Simulation summary

GaAsO4 in P21/c by r2SCAN+rVV10, averaged at 300 K → average hole effective mass 3.36 m₀
eulytite-type Bi4Ge3O12 by DFT-HSE06 → calculated min. direct gap 5.04 eV, calculated band gap in the presence of spin-orbit coupling 4.55 eV, density ρ 6.94 g/cm³, energy above the lowest-energy combination of other phases -35 meV atom⁻¹; vs lab value: band gap 4.1 eV (eulytite, 298 K, approximate), band gap 4.1 eV (eulytite, 298 K, approximate value), density 7.1 g/cm³ (single crystal)
RbCu2PaS4 in C2/m by DFT-HSE06 → calculated energy gap 2.05 eV
SrLaCu2Ge2N2 in P4mm, no. 99 by DFT-r2SCAN → V/N 16.7 Å³/atom
Mn3TiN4 in P4/mmm by r2SCAN, at 300 K with vibrations → r2SCAN volume at 300 K including vibrational effects 9.49 Å³/atom
Cs2MgS3 in P-1, no. 2 by r2SCAN+rVV10 → density ρ 3.35 g/cm³, energy above the lowest-energy combination of other phases 49 meV atom⁻¹, cohesive energy per atom 3.40 eV/atom
AlSiAs in P3m1, no. 156 by DFT-r2SCAN → magnetic moment per atom 0.00 μ_B/atom
Al2WO6 in P-31m by DD-r2SCANH with spin-orbit coupling → calculated energy gap 4.37 eV
Os4ZnSi3 in P4/mmm, no. 123 by DFT-r2SCAN → magnetic moment per atom 0.00 μ_B/atom
pyrochlore Dy2Ti2O7 by DFT-r2SCAN → density ρ 6.90 g/cm³; vs lab value: density 6870 kg/m³
Sn2Ge2ClF7 in C2, no. 5 by r2SCAN+rVV10 → magnetic moment per atom 0.00 μ_B/atom
Zn8In3Ga5O20 in P1, no. 1 by DFT-r2SCAN → modulus of rigidity 53 GPa, Young's modulus of elasticity 145 GPa
Cs8Fe8SnSi15O48 in P1 by r2SCAN+U → calculated min. direct gap 3.64 eV, calculated band gap in the presence of spin-orbit coupling 3.63 eV
CsScTe4 in C2/m, no. 12 by r2SCAN+rVV10 → bulk modulus B 19 GPa
Ta13O33 in C2, (10-1) surface, on: anion by DFT-r2SCAN → H adsorption energy at an anion site -2.43 eV
full-Heusler Fe2NbAl in Fm-3m, (331) surface, no spin by DFT-r2SCAN → E_surf 3.34 J m⁻²